DFT results

Calculations on amorphous Co43Cu14.2Nb14.2Ti14.2Zr14.2 with r2SCAN (remark: a learned potential made the glass) yield a harmonic specific heat at 500 K of 0.361 J g⁻¹ K⁻¹ and a harmonic specific heat at 600 K of 0.364 J g⁻¹ K⁻¹. With r²SCAN+rVV10, we obtain for amorphous In8Se56S36 (remark: a learned potential made the glass) a harmonic specific heat at 500 K of 0.373 J g⁻¹ K⁻¹ and a harmonic specific heat at 600 K of 0.377 J g⁻¹ K⁻¹. Calculations on amorphous Ge39Te33Se28 with r²SCAN+rVV10 (remark: a learned potential made the glass) yield a harmonic specific heat at 500 K of 0.265 J g⁻¹ K⁻¹ and a harmonic specific heat at 600 K of 0.267 J g⁻¹ K⁻¹. With r²SCAN+rVV10, we obtain for amorphous 66.7Al2O3-13.5Y2O3-19.8TiO2 (mol%) (remark: a learned potential made the glass) a harmonic specific heat at 500 K of 0.851 J g⁻¹ K⁻¹ and a harmonic specific heat at 600 K of 0.892 J g⁻¹ K⁻¹. Calculations on amorphous Sb17Ge5Se46Te32 with r²SCAN+rVV10 (remark: a learned potential made the glass) yield a harmonic specific heat at 500 K of 0.243 J g⁻¹ K⁻¹ and a harmonic specific heat at 600 K of 0.244 J g⁻¹ K⁻¹. Calculations on amorphous Fe78B13Cr9 with r2SCAN (remark: a learned potential made the glass) yield a harmonic specific heat at 100 K of 0.243 J g⁻¹ K⁻¹, a harmonic specific heat at 150 K of 0.337 J g⁻¹ K⁻¹, a harmonic specific heat at 200 K of 0.390 J g⁻¹ K⁻¹, a harmonic specific heat at 250 K of 0.422 J g⁻¹ K⁻¹, a harmonic specific heat at room temperature of 0.442 J g⁻¹ K⁻¹ and a harmonic specific heat at 400 K of 0.465 J g⁻¹ K⁻¹. With r²SCAN+rVV10, we obtain for amorphous 49.3Al2O3-50.7ZrO2 (mol%) (remark: a learned potential made the glass) a harmonic specific heat at 100 K of 0.192 J g⁻¹ K⁻¹, a harmonic specific heat at 150 K of 0.326 J g⁻¹ K⁻¹, a harmonic specific heat at 200 K of 0.441 J g⁻¹ K⁻¹, a harmonic specific heat at 250 K of 0.533 J g⁻¹ K⁻¹, a harmonic specific heat at room temperature of 0.603 J g⁻¹ K⁻¹ and a harmonic specific heat at 400 K of 0.698 J g⁻¹ K⁻¹. Calculations on amorphous 60.6HfO2-14.3Al2O3-25.1ZrO2 (mol%) with r²SCAN+rVV10 (remark: a learned potential made the glass) yield a harmonic specific heat at 500 K of 0.417 J g⁻¹ K⁻¹ and a harmonic specific heat at 600 K of 0.433 J g⁻¹ K⁻¹. Calculations on amorphous 47.1In2O3-32.4ZnO-20.6SnO2 (mol%) with r²SCAN+rVV10 (remark: a learned potential made the glass) yield a harmonic specific heat at 500 K of 0.438 J g⁻¹ K⁻¹ and a harmonic specific heat at 600 K of 0.450 J g⁻¹ K⁻¹. With r²SCAN+rVV10, we obtain for amorphous Si0.78Zr0.22O0.348N1.101 (remark: a learned potential made the glass) a harmonic specific heat at 100 K of 0.168 J g⁻¹ K⁻¹, a harmonic specific heat at 150 K of 0.293 J g⁻¹ K⁻¹, a harmonic specific heat at 200 K of 0.405 J g⁻¹ K⁻¹, a harmonic specific heat at 250 K of 0.500 J g⁻¹ K⁻¹, a harmonic specific heat at room temperature of 0.580 J g⁻¹ K⁻¹ and a harmonic specific heat at 400 K of 0.696 J g⁻¹ K⁻¹. With r2SCAN, we obtain for amorphous Zr76Ni24 (remark: a learned potential made the glass) a harmonic specific heat at 100 K of 0.217 J g⁻¹ K⁻¹, a harmonic specific heat at 150 K of 0.257 J g⁻¹ K⁻¹, a harmonic specific heat at 200 K of 0.274 J g⁻¹ K⁻¹, a harmonic specific heat at 250 K of 0.282 J g⁻¹ K⁻¹, a harmonic specific heat at room temperature of 0.287 J g⁻¹ K⁻¹ and a harmonic specific heat at 400 K of 0.292 J g⁻¹ K⁻¹. Calculations on amorphous 40ZnO-39SnO2-21MgO (mol%) with r²SCAN+rVV10 (remark: a learned potential made the glass) yield a harmonic specific heat at 100 K of 0.193 J g⁻¹ K⁻¹, a harmonic specific heat at 150 K of 0.291 J g⁻¹ K⁻¹, a harmonic specific heat at 200 K of 0.366 J g⁻¹ K⁻¹, a harmonic specific heat at 250 K of 0.422 J g⁻¹ K⁻¹, a harmonic specific heat at room temperature of 0.462 J g⁻¹ K⁻¹ and a harmonic specific heat at 400 K of 0.511 J g⁻¹ K⁻¹. With r²SCAN+rVV10, we obtain for amorphous Ge44Sb21S23Se12 (remark: a learned potential made the glass) a harmonic specific heat at 100 K of 0.219 J g⁻¹ K⁻¹, a harmonic specific heat at 150 K of 0.268 J g⁻¹ K⁻¹, a harmonic specific heat at 200 K of 0.293 J g⁻¹ K⁻¹, a harmonic specific heat at 250 K of 0.306 J g⁻¹ K⁻¹, a harmonic specific heat at room temperature of 0.314 J g⁻¹ K⁻¹ and a harmonic specific heat at 400 K of 0.323 J g⁻¹ K⁻¹. With r²SCAN+rVV10, we obtain for amorphous 25La2O3-21.9Nb2O5-43.8ZrO2-9.4Bi2O3 (mol%) (remark: a learned potential made the glass) a harmonic specific heat at 100 K of 0.171 J g⁻¹ K⁻¹, a harmonic specific heat at 150 K of 0.248 J g⁻¹ K⁻¹, a harmonic specific heat at 200 K of 0.306 J g⁻¹ K⁻¹, a harmonic specific heat at 250 K of 0.347 J g⁻¹ K⁻¹, a harmonic specific heat at room temperature of 0.377 J g⁻¹ K⁻¹ and a harmonic specific heat at 400 K of 0.414 J g⁻¹ K⁻¹. With r²SCAN+rVV10, we obtain for amorphous Sb17Ge13Te59Se11 (remark: a learned potential made the glass) a harmonic specific heat at 500 K of 0.216 J g⁻¹ K⁻¹ and a harmonic specific heat at 600 K of 0.217 J g⁻¹ K⁻¹. Calculations on amorphous Fe74Si14Zr12 with r2SCAN (remark: a learned potential made the glass) yield a harmonic specific heat at 100 K of 0.233 J g⁻¹ K⁻¹, a harmonic specific heat at 150 K of 0.319 J g⁻¹ K⁻¹, a harmonic specific heat at 200 K of 0.364 J g⁻¹ K⁻¹, a harmonic specific heat at 250 K of 0.390 J g⁻¹ K⁻¹, a harmonic specific heat at room temperature of 0.405 J g⁻¹ K⁻¹ and a harmonic specific heat at 400 K of 0.421 J g⁻¹ K⁻¹. With r2SCAN, we obtain for amorphous Fe71B21Ta8 (remark: a learned potential made the glass) a harmonic specific heat at 100 K of 0.197 J g⁻¹ K⁻¹, a harmonic specific heat at 150 K of 0.276 J g⁻¹ K⁻¹, a harmonic specific heat at 200 K of 0.325 J g⁻¹ K⁻¹, a harmonic specific heat at 250 K of 0.355 J g⁻¹ K⁻¹, a harmonic specific heat at room temperature of 0.376 J g⁻¹ K⁻¹ and a harmonic specific heat at 400 K of 0.400 J g⁻¹ K⁻¹. With r²SCAN+rVV10, we obtain for amorphous Ge26S58Te16 (remark: a learned potential made the glass) a harmonic specific heat at 100 K of 0.238 J g⁻¹ K⁻¹, a harmonic specific heat at 150 K of 0.303 J g⁻¹ K⁻¹, a harmonic specific heat at 200 K of 0.345 J g⁻¹ K⁻¹, a harmonic specific heat at 250 K of 0.370 J g⁻¹ K⁻¹, a harmonic specific heat at room temperature of 0.386 J g⁻¹ K⁻¹ and a harmonic specific heat at 400 K of 0.404 J g⁻¹ K⁻¹. With r²SCAN+rVV10, we obtain for amorphous 51ZrO2-49PbO (mol%) (remark: a learned potential made the glass) a harmonic specific heat at 100 K of 0.148 J g⁻¹ K⁻¹, a harmonic specific heat at 150 K of 0.205 J g⁻¹ K⁻¹, a harmonic specific heat at 200 K of 0.247 J g⁻¹ K⁻¹, a harmonic specific heat at 250 K of 0.276 J g⁻¹ K⁻¹, a harmonic specific heat at room temperature of 0.296 J g⁻¹ K⁻¹ and a harmonic specific heat at 400 K of 0.321 J g⁻¹ K⁻¹. With r²SCAN+rVV10, we obtain for amorphous Ge17In12Ag5Te66 (remark: a learned potential made the glass) a harmonic specific heat at 100 K of 0.177 J g⁻¹ K⁻¹, a harmonic specific heat at 150 K of 0.196 J g⁻¹ K⁻¹, a harmonic specific heat at 200 K of 0.204 J g⁻¹ K⁻¹, a harmonic specific heat at 250 K of 0.208 J g⁻¹ K⁻¹, a harmonic specific heat at room temperature of 0.210 J g⁻¹ K⁻¹ and a harmonic specific heat at 400 K of 0.213 J g⁻¹ K⁻¹. With r²SCAN+rVV10, we obtain for amorphous Sb50As11Se39 (remark: a learned potential made the glass) a harmonic specific heat at 100 K of 0.194 J g⁻¹ K⁻¹, a harmonic specific heat at 150 K of 0.221 J g⁻¹ K⁻¹, a harmonic specific heat at 200 K of 0.233 J g⁻¹ K⁻¹, a harmonic specific heat at 250 K of 0.238 J g⁻¹ K⁻¹, a harmonic specific heat at room temperature of 0.242 J g⁻¹ K⁻¹ and a harmonic specific heat at 400 K of 0.245 J g⁻¹ K⁻¹. With r²SCAN+rVV10, we obtain for amorphous 85.2In2O3-14.8SnO2 (mol%) (remark: a learned potential made the glass) a harmonic specific heat at 500 K of 0.414 J g⁻¹ K⁻¹ and a harmonic specific heat at 600 K of 0.425 J g⁻¹ K⁻¹. With r²SCAN+rVV10, we obtain for amorphous Ti71Bi29 oxide (remark: a learned potential made the glass) a harmonic specific heat at 100 K of 0.180 J g⁻¹ K⁻¹, a harmonic specific heat at 150 K of 0.271 J g⁻¹ K⁻¹, a harmonic specific heat at 200 K of 0.343 J g⁻¹ K⁻¹, a harmonic specific heat at 250 K of 0.396 J g⁻¹ K⁻¹, a harmonic specific heat at room temperature of 0.435 J g⁻¹ K⁻¹ and a harmonic specific heat at 400 K of 0.485 J g⁻¹ K⁻¹. With r²SCAN+rVV10, we obtain for amorphous 63Al2O3-37Y2O3 (mol%) (remark: a learned potential made the glass) a harmonic specific heat at 100 K of 0.208 J g⁻¹ K⁻¹, a harmonic specific heat at 150 K of 0.336 J g⁻¹ K⁻¹, a harmonic specific heat at 200 K of 0.443 J g⁻¹ K⁻¹, a harmonic specific heat at 250 K of 0.527 J g⁻¹ K⁻¹, a harmonic specific heat at room temperature of 0.591 J g⁻¹ K⁻¹ and a harmonic specific heat at 400 K of 0.676 J g⁻¹ K⁻¹.